Simulation summary

compound	symmetry	case	theory	surface energy [J/m2]
Ga2NP(11-20) surface	P3m1, No. 156	3.5 Å thin film	PBEsol	0.39